DFT results

HSE06 run on K2MgGeS4 [I-42m, no. 121], (100) surface, slab thickness = 11.4 Å finished: CBM depth below vacuum = 2.72 eV
r²SCAN+SOC run on Sc4Ir2Si [R-3m, no. 166] finished: electronic density of states near the Fermi level (within about 0.2 eV) = 0.396 states/eV per atom
HSE06 run on Y4InSnC2 [P-6m2, no. 187] finished: calculated band gap = 0.00 eV
r2SCAN run on Ag2Al2Se3Te [C2, no. 5] finished: unit-cell edge length a = 12.64 Å, cell length b = 6.038 Å, lattice parameter c = 6.158 Å, lattice parameter β (conventional cell) = 117.6 degrees
PBEsol+D3 run on InSbO3 [R-3, no. 148], two-dimensional (2D) nanosheet, 1L finished: hole effective mass m_h* harmonically averaged over directions = 1.944 m_e
PBEsol run on BaLaAu4 [I-4m2, no. 119] finished: E_f = -0.65 eV/atom
r2SCAN run on Y3TiGa12 [P4/mmm], neutral Ga interstitial, 32-atom cell, from the pure elements finished: ΔE_f = 0.46 eV
HSE06 run on zinc-blende BP [F-43m], (110) surface, 14.4 Å film finished: ionization potential = 6.04 eV